Crystal & Case & Functional & Remark & Result \\
\hline
amorphous HfO2 with 6.7 OH per nm², carrying the product of O-H* + Mo(NtBu)2(NMe2)2 → O-Mo(NtBu)2(NMe2)* + HNMe2 & reaction Mo(NtBu)2(NMe2)* + H2 → MoH(NtBu)(NHtBu)(NMe2)*, 2.39 nm² cell & r²SCAN+rVV10 & one patch of a glass that a learned potential made; other bonds change too; the reference surface relaxed to a lower form & interatomic distance across the newly formed H–N bond in the relaxed product 1.02 angstrom; interatomic distance across the newly formed Mo–H bond in the relaxed product 1.71 angstrom \\
bare rhodium(111) & reaction RuO4 → RuO3* + O*, lateral cell area: 0.99 nm² & RPBE//r²SCAN+rVV10 & not checked against measurements; its electronic state is in doubt; r2SCAN+rVV10's magnetism here may be an artefact & reaction energy with the products still adsorbed and the surface annealed, referenced to the separated reactants -1.92 eV \\
bare copper(111) & reaction Ru(PhEt)(Et-chd) → Ru(Et-chd)* + PhEt* (Ru(PhEt)(Et-chd) = (1-ethyl-1,4-cyclohexadiene)(ethylbenzene)ruthenium) at a full inhibitor layer of 3-hexyne (bound by hexyne → C6H9* + ½ H2; 2.7 per nm²), less one molecule per cell,, 1.48 nm² supercell, gas pressure 10 Pa & transition-state theory on rev-vdW-DF2//r²SCAN+rVV10 & not checked against measurements; from a constrained structure, not a true saddle; the inhibitors move aside, over an unknown barrier; with estimated vibrations & Arrhenius activation energy of the surface reaction starting from the adsorbed state at 250 °C 1.08 eV; log10 of the first-order rate constant for reaction of the adsorbed species, in s⁻¹, at 250 °C 3.6; log10(k_−1/s⁻¹) for the reverse step at 250 °C 9.0; log10 of the gross forward rate per site in s⁻¹ at 250 °C, not corrected for the reverse reaction -3.6 \\
OH-terminated amorphous SiO$_2$ (4.1 OH nm⁻²) & reaction O-H* + Al(iBu)3 → O-Al(iBu)2* + isobutane (Al(iBu)3 = triisobutylaluminium) at a full inhibitor layer of (dimethylamino)trimethylsilane (bound by SiMe3(NMe2) + H* → SiC3H9* + C2H7N; 2.8 per nm²), less one molecule per cell,, 1.45 nm² supercell, gas pressure 10 Pa & transition-state theory on optB88-vdW//r²SCAN+rVV10 & not checked against measurements; one patch of a glass that a learned potential made; the slab has a lower form; with estimated vibrations & Arrhenius activation energy of the surface reaction starting from the adsorbed state at 250 °C 0.69 eV; log10 of the first-order rate constant for reaction of the adsorbed species, in s⁻¹, at 250 °C 6.4; log10(k_−1/s⁻¹) for the reverse step at 250 °C -10.9; Arrhenius activation energy for desorption of the gaseous product at 250 °C 0.46 eV; log10 of the desorption rate constant of the gaseous product in s⁻¹ at 250 °C 10.9; log10 of the reactive uptake coefficient at 250 °C -2.0 \\
pristine (100) surface of TiN & reaction C2H5S* → C2H4 + S* + H* at a full inhibitor layer of diethyl sulfide (bound by Et2S → C2H5S* + C2H5*; 2.2 per nm²), lateral cell area: 1.78 nm² & r²SCAN+rVV10 & - & interatomic distance across the newly formed H–N bond in the relaxed product 1.05 angstrom \\
bare tungsten(110) & WF6 adsorbed on a full inhibitor layer of bis(dimethylamino)dimethylsilane (bound by SiMe2(NMe2)2 → SiC4H12N* + C2H6N*; 1.3 per nm²), lateral cell area: 1.48 nm² & r²SCAN+rVV10 & not checked against measurements; the inhibitors move aside, over an unknown barrier & energy change on adsorption of the intact molecule (negative if bound) -1.24 eV \\
Si(110), with one H on each top Si atom & reaction Si-H* + Ge2H6 → Si-GeH3* + GeH4, 1.25 nm² cell, gas at 10 Pa & transition-state theory on r²SCAN+rVV10 & this method missed its lab check on sticking probabilities; a lower path may exist; with estimated vibrations & Arrhenius activation energy of the surface reaction starting from the adsorbed state at 250 °C 2.40 eV; log₁₀ of the Arrhenius prefactor for the surface reaction starting from the adsorbed state, in s⁻¹, at 250 °C 12.1; log10 of the first-order rate constant for reaction of the adsorbed species, in s⁻¹, at 250 °C -11.0; log10 of the reactive uptake coefficient at 250 °C -25.1 \\
(0001) face of 4H-SiC with a single hydrogen atom on every outermost silicon & reaction Ru(PhEt)(Et-chd) → Ru(PhEt)* + Et-chd (Ru(PhEt)(Et-chd) = (1-ethyl-1,4-cyclohexadiene)(ethylbenzene)ruthenium), lateral cell area: 0.98 nm² & r²SCAN+rVV10 & this method missed its lab check on barriers; a lower path may exist; a structure isn't fully relaxed; crowded by its periodic images; on the hexagonally stacked one of this polytype's two terraces; the saddle may be that of another motion & E$_{TS}$ − E$_{IS}$, with the adsorbed state as initial state (IS) 1.77 eV; transition-state energy relative to the separated reactants 1.05 eV \\
OH-terminated amorphous Al$_2$O$_3$ (7.2 OH nm⁻²) & reaction O-H* + InCp → O-In* + CpH (InCp = (cyclopentadienyl)indium) at a full inhibitor layer of (dimethylamino)trimethylsilane (bound by SiMe3(NMe2) + H* → SiC3H9* + C2H7N; 2.7 per nm²), 1.11 nm² supercell, gas pressure 10 Pa & transition-state theory on HSE06-D3(BJ)//r²SCAN+rVV10 & not checked against measurements; one patch of a glass that a learned potential made; the slab has a lower form; with estimated vibrations & log10 of the net rate per site in s⁻¹ at 150 °C, ignoring competing reactions -3.1; log10 of the net rate per site in s⁻¹ at 250 °C, ignoring competing reactions -2.5; log10 of the net rate per site in s⁻¹ at 350 °C, ignoring competing reactions -2.0 \\
hydroxylated wurtzite ZnO(0001) (5.6 bridging OH/nm²) & bis(ethylcyclopentadienyl)ruthenium adsorbed on a full inhibitor layer of aniline (bound by aniline + OH* → C6H6N* + H2O; 4.9 per nm²), less one molecule per cell,, lateral cell area: 1.44 nm² & r²SCAN+rVV10 & the polar slab has an unscreened field & shortest distance from the molecule's H to an inhibitor's C 2.55 angstrom; height of the precursor's Ru relative to the undisturbed layer's topmost non-H atom 2.0 angstrom; Bader net charge of the adsorbate -0.01 e \\
bare molybdenum(110) & MoCl5 adsorbed on a full inhibitor layer of FC6H4NH2 (bound by FC6H4NH2 → C6H5NF* + ½ H2; 2.6 per nm²), 1.54 nm² supercell, gas pressure 10 Pa & transition-state theory on rev-vdW-DF2//r²SCAN+rVV10 & not checked against measurements; the adsorbed precursor is ionized, so this holds only at about one per cell; with estimated vibrations & log10 of the fractional coverage of physisorbed or chemisorbed intact molecules in equilibrium with the gas at 400 °C, not counting reactions -2.5 \\
bare Ru(0001) & reaction Hf(NMe2)4 → C8H23HfN4* + H* (by C-H scission; Hf(NMe2)4 = tetrakis(dimethylamido)hafnium) at a full inhibitor layer of butyl(dimethylamino)dimethylsilane (bound by SiMe2(nBu)(NMe2) → SiC8H20N* + ½ H2; 1.9 per nm²), less one molecule per cell,, 1.57 nm² cell & rev-vdW-DF2//r²SCAN+rVV10 & not checked against measurements; a higher saddle may lie on the way; an unconfirmed saddle; the inhibitors move aside, over an unknown barrier & transition-state energy relative to the separated reactants -1.51 eV; E$_{TS}$ − E$_{IS}$, with the adsorbed state as initial state (IS) 0.25 eV; increase in TS energy caused by the inhibitor, relative to the uninhibited surface, each at its best site 1.32 eV \\
wurtzite CoO(0001) with 5.7 bridging OH per nm² (a model of native cobalt oxide) & reaction O-H* + MoO2Cl2 → O-MoO2Cl* + HCl at a full inhibitor layer of butanethiol (bound by BuSH + OH* → C4H9S* + H2O; 5.7 per nm²), less one molecule per cell,, 1.40 nm² supercell, gas pressure 10 Pa & transition-state theory on rev-vdW-DF2//r²SCAN+rVV10 & not checked against measurements; from a constrained structure, not a true saddle; its electronic state is in doubt; the top may be a constrained point on the way into the layer; this method nearly closes the oxide's gap; with estimated vibrations & Arrhenius activation energy of the surface reaction starting from the adsorbed state at 400 °C 0.26 eV; log10 of the first-order rate constant for reaction of the adsorbed species, in s⁻¹, at 400 °C 10.2; log10 of the reactive uptake coefficient at 400 °C -3.8 \\